{"compound": "Ru segregated to a substitutional site at the Σ5 (210)[001] STGB in fcc Cu", "system": "one Ru atom per 0.14 nm² of boundary, pulled along its normal at 0 K with the lateral lattice held, 30-site bicrystal 3.6 Å across at its narrowest with boundaries 12 Å apart, strain counted from the clean bicrystal's length", "method": "r2SCAN", "d_Cu–Cu, most-stretched bond, at σ_max [Å]": 3.26, "radius of the largest void, to the nearest nucleus, at the highest stress [Å]": 2.3, "maximum transverse slip between neighbouring atoms at the ideal strength point [Å]": 0.2}